Calculated properties

We ran rev-vdW-DF2 on a MoS2 multilayer of 6 layers in the AbA BcB CaC BcB CaC AbA stacking order (anion positions in capital letters, lowest atomic plane first) (remark: not checked against measurements) and found that its interlayer distance between the facing atomic planes of layers 1 and 2 from the bottom is 3.016 Å, its interlayer distance between the facing atomic planes of layers 2 and 3 from the bottom is 3.015 Å, its interlayer distance between the facing atomic planes of layers 3 and 4 from the bottom is 3.016 Å, its interlayer distance between the facing atomic planes of layers 4 and 5 from the bottom is 3.016 Å and its interlayer distance between the facing atomic planes of layers 5 and 6 from the bottom is 3.016 Å.